Simulation summary

With HSE12, we obtain for Ca2PtO4 (Imma) a computed direct gap E_g,dir of 3.387 eV.

Calculations on SiSH2 (Cm) with rVV10 yield a computed direct gap E_g,dir of 2.383 eV.

With MS2, we obtain for Ca2TeF2 (I4/mmm) (on the lattice of Sr2TeF2) a computed direct gap E_g,dir of 2.598 eV.

Calculations on BaLu2S4 (Fd-3m) with r2SCAN meta-GGA yield a computed direct gap E_g,dir of 3.061 eV.

With HSE06 hybrid DFT, we obtain for HgBe3S2Se2 (Pmm2) (+1.6% equibiaxial strain in (001)) a computed direct gap E_g,dir of 2.465 eV.

With HSE12, we obtain for ordered Lu2CS0.5Se0.5 (P-6m2) (remark: doubtful) a computed direct gap E_g,dir of 1.366 eV.

With r²SCAN+SOC, we obtain for Al4NP2Sb (P-4m2) (+1.6% equibiaxial strain in (110)) a computed direct gap E_g,dir of 0.470 eV.

Calculations on NbSbO5 (P4/n) with HSE06 hybrid DFT yield a computed direct gap E_g,dir of 4.263 eV.

Calculations on MgGa2GeN4 (Pm) with r²SCAN0 yield a computed direct gap E_g,dir of 3.895 eV.

With HLE17, we obtain for KNaLi2Se2 (P4mm) (on the lattice of KNaLi2S2) a computed direct gap E_g,dir of 3.643 eV.

Calculations on ordered Mg0.5Cd0.5S (R3m) (uniaxial strain ∥ [0001]: +0.5%) with B1WC yield a computed direct gap E_g,dir of 2.838 eV.

With HSE06 hybrid DFT, we obtain for Sc3In3Al2N8 (P2/m) (-3% uniaxial strain along [010], other dimensions held) a computed direct gap E_g,dir of 3.498 eV.